Simulation summary

tetragonal KBiTiO4 (P4/nmm) was studied in PBEsol, where its harmonic average of the effective mass of holes over crystal directions equals 0.952 m₀.
monoclinic YGaAlN3 (Cm) (uniaxial strain ∥ [100]: +3%) was studied in PBEsol (remark: doubtful), where its harmonic average of the effective mass of holes over crystal directions equals 1.327 m₀.
triclinic Sc2TaNbO8 (P1) was studied in PBEsol, where its harmonic average of the effective mass of holes over crystal directions equals 2.377 m₀ and its E_rel (reference: P2 ordering, 75% unlike pairs) equals 34.43 meV/atom.
hexagonal AlB5N6 (P-6m2) was studied in PBE+D3(BJ), where its harmonic average of the effective mass of holes over crystal directions equals 1.290 m₀.
monoclinic ordered Mg0.25Zn0.75O (Cc) was studied in LDA, where its harmonic average of the effective mass of holes over crystal directions equals 0.717 m₀.
Within SCAN, monoclinic Ge6SeTe5 (Cm) (biaxial ε∥ = -1%, (001) plane) (remark: doubtful) is found to have a harmonic average of the effective mass of holes over crystal directions of 0.143 m₀.
CdHgZr2S6 (R32) (-1.6% biaxial strain in the (0001) plane) was studied in LDA (remark: doubtful), where its harmonic average of the effective mass of holes over crystal directions equals 0.600 m₀.
trigonal LaBiSc2O6 (P-3m1) was studied in PBEsol, where its harmonic average of the effective mass of holes over crystal directions equals 1.557 m₀.
Within r2SCAN, cubic SrCaZr2O6 (Fm-3m) (remark: doubtful) is found to have a harmonic average of the effective mass of holes over crystal directions of 1.282 m₀.
Within PBEsol, tetragonal NaGaSe2 (I4/mcm) is found to have a harmonic average of the effective mass of holes over crystal directions of 0.588 m₀.
Within BLYP, BaMgMoWO8 (I-4) (remark: doubtful) is found to have a harmonic average of the effective mass of holes over crystal directions of 2.801 m₀.
Cd2Zn6S6TeSe (Pm) (+3% biaxial strain in the (100) plane, other dimensions held) was studied in PBEsol, where its harmonic average of the effective mass of holes over crystal directions equals 0.277 m₀ and its mean in-plane stress (negative in compression) equals 4.128 GPa.
tetragonal Mg2SnSiN4 (I-4) (biaxial ε∥ = +2%, (001) plane) was studied in PBE+D3, where its harmonic average of the effective mass of holes over crystal directions equals 1.000 m₀.
Within LAK, trigonal YLuO3 (P3m1) (ε_biax = +3% in the (0001) plane, all other strains zero) is found to have a harmonic average of the effective mass of holes over crystal directions of 0.992 m₀, a total energy per atom referenced to zero strain of 26.42 meV/atom and a mean in-plane stress (negative in compression) of 10.71 GPa.
VCoSi (F-43m) was studied in r2SCAN (remark: doubtful), where its harmonic average of the effective mass of holes over crystal directions equals 0.732 m₀.
hexagonal ordered AlTe0.5Se0.5 (P-6m2) (+1.5% [11-20]/[0001] shear strain) was studied in r²SCAN+D4, where its harmonic average of the effective mass of holes over crystal directions equals 0.450 m₀, its total energy per atom referenced to zero strain equals 0.134 meV/atom and its shearing stress equals 0.102 GPa.